Simulation summary

Q: What does r2SCAN give for Hf$_4$CaGe$_4$ (P2$_1$/c, monoclinic)?
A: The shear modulus is 60 GPa and the Young's modulus is 152 GPa.

Q: What does r²SCAN+rVV10 give for Cs2In6Ge3Te14 (P-3m1)?
A: The shear modulus is 10 GPa and the Young's modulus is 25 GPa.

Q: What does r²SCAN+rVV10 give for CdBe$_4$Ta$_2$Hf$_{10}$Si$_8$Te$_4$ (C2/m, monoclinic)?
A: The shear modulus is 51 GPa and the Young's modulus is 122 GPa.

Task: estimate the r2SCAN result for WNb$_{31}$Ge$_{15}$B (Cm, monoclinic).
Answer: shear modulus 102 GPa and Young's modulus 261 GPa

Q: What does r2SCAN give for HfGa$_5$ZnN$_7$ (Cm, monoclinic)?
A: The shear modulus is 86 GPa and the Young's modulus is 221 GPa.

Task: estimate the r2SCAN result for orthorhombic Mo$_3$Lu$_2$O$_{12}$.
Answer: shear modulus 19 GPa and Young's modulus 48 GPa

Task: estimate the r2SCAN result for cubic Ca$_2$Si.
Answer: shear modulus 27 GPa and Young's modulus 66 GPa

Q: What does r2SCAN give for Co$_2$SeS$_3$ (P2$_1$, monoclinic)?
A: The shear modulus is 64 GPa and the Young's modulus is 161 GPa.

Task: estimate the r²SCAN+rVV10 result for Mg$_5$Pb$_5$Ag$_8$Li$_2$S$_{20}$ (C2, monoclinic).
Answer: shear modulus 13 GPa and Young's modulus 36 GPa

Q: What does r2SCAN give for B33 PtHf (Cmcm, orthorhombic)?
A: The shear modulus is 63 GPa.

Q: What does r2SCAN give for triclinic Bi2CuSbO4(TeO3)2 (P-1)?
A: The shear modulus is 32 GPa and the Young's modulus is 73 GPa.

Q: What does r2SCAN give for Al$_3$Ga$_5$GeO$_{14}$ (C2/m, monoclinic)?
A: The shear modulus is 94 GPa and the Young's modulus is 240 GPa.